First-principles data

At the r2SCAN-D4//ωB97X-D3(BJ) level, the gas-phase dissociative ionization e⁻ + TiCl4(NCMe) → TiCl3(NCMe)⁺ + Cl + 2 e⁻ (NCMe: acetonitrile) (remark: not checked against measurements) shows a minimum energy thermochemically required for the reaction at 0 K of 10.20 eV.
According to rev-vdW-DF2, the surface reaction H2O_ads → OH_ads + H_ads on TiN(100), N/Ti termination (remark: this method missed its lab check) has an activation energy from the adsorbed reactant of 0.41 eV and an energy of the activated complex relative to the reactant in the gas phase of -0.20 eV.